First-principles data

Calculations on an O atom (in C2H7O3Si; bonded to C and Si; one of 2 alike) of the adsorbed product of the step O-Si(nPr)(OMe)2* + H2O → O-Si(OH)(OMe)2* + C3H8 (earlier: Si(nPr)(OMe)3 binds at O-H and loses OMe as MeOH) on α-cristobalite SiO2 (101) with silanol number α_OH = 4.9 nm⁻² (single silanols) (θ = 0.61 nm⁻²) with PBEsol ΔSCF on r2SCAN+rVV10 geometries (remark: not checked against measurements; the product may have lower forms) yield a core-level O 1s binding-energy shift (relative to O bonded to C and Si in gaseous Si(nPr)(OMe)3) of 0.35 eV.

Calculations on the reaction Ni(iPr-amd)* → Ni* + iPr-amd* on Ni/Si-terminated NiSi(111) (iPr-amd: N,N'-diisopropylacetamidinate) with harmonic transition-state theory on r2SCAN+rVV10//rev-vdW-DF2 (remark: the same calculation in rev-vdW-DF2 missed its lab check on barriers; DFT didn't follow the whole path) yield a log10(k_f/s⁻¹) at 200 °C of -1.6, a log10(k_f/s⁻¹) at 300 °C of 0.9, a log10(k_f/s⁻¹) at 400 °C of 2.7 and a base-10 logarithm of the per-site reverse rate constant in s⁻¹ at 300 °C and unit coverages of 0.3.

Calculations on the etch step *Hf + *NH2 + HI(g) → *Hf-I + NH3(g) (HI turning NH2 into NH3) on aminated monoclinic HfO2(001), with 3.8 bridging NH2 and 3.8 bridging OH per nm² (1.06 nm² cell) with RPBE//r2SCAN+rVV10 (remark: not checked against measurements; a better way to the gas may need less; no saddle was found; the surface is metastable, as it has a lower form) yield a highest overall barrier between any state and a later state, with the desorption step counted of 0.24 eV.

Calculations on bis(acetylacetonato)dioxomolybdenum adsorbed on AlN(0001), with NH2 on three in four of the top Al atoms and NH3 on the rest (1.00 nm² cell) with ωB97M-V//r2SCAN+rVV10 (remark: not checked against measurements; crowded by its periodic images; the polar slab has an unscreened field) yield an adsorption energy of the intact molecule, negative when bound of -1.11 eV.

Calculations on tetragonal Zr4CuP [P4/mcc] (r2SCAN-optimized geometry) with r2SCAN with spin–orbit coupling + Boltzmann transport with a constant mean free path (remark: the same calculation in r2SCAN missed its lab check) yield an apparent carrier density 1/(e·abs(⟨R_H⟩)) at 295 K of 4.31 ×10²² cm⁻³ and a μ_H/λ at 295 K (mean free path λ in nm) of 0.820 cm²/Vs.

With a collision-limit estimate on r2SCAN-D4//PBE0-D3(BJ), we obtain for the gas-phase reaction [Ga(OH)3]2 → 2 Ga(OH)3 (remark: not checked against measurements) an upper bound on log10(k∞/s⁻¹) at 200 °C of -2.2, an upper bound on log10(k∞/s⁻¹) at 300 °C of 1.3 and an upper bound on log10(k∞/s⁻¹) at 400 °C of 3.7.

With HSE06-D3(BJ)//r2SCAN+rVV10, we obtain for the reaction Y* + 3 F* + 2 Hacac(g) → Y vacancy + YF(acac)2(g) + 2 HF(g) at a top Y atom (originally bonded to 8 F) on YF3 (010) surface (1.66 nm² surface cell) (remark: r2SCAN+rVV10 missed its lab check on which materials etch) an energy of the overall reaction per atom removed of 4.70 eV.

Calculations on Si-terminated IrSi(011) bearing a CH3C adlayer (axes b < a < c) (surface cell area 1.57 nm²) with rev-vdW-DF2 (remark: the surface itself rearranges) yield a work function at an adsorbate density of 3.8 nm⁻² of 4.14 eV, an average Bader charge per adsorbate at a coverage of 3.8 nm⁻² of -0.88 e, a work function at an adsorbate density of 5.1 nm⁻² of 3.90 eV, an average Bader charge per adsorbate at a coverage of 5.1 nm⁻² of -0.97 e, a work function at an adsorbate density of 6.4 nm⁻² of 3.72 eV and an average Bader charge per adsorbate at a coverage of 6.4 nm⁻² of -0.96 e.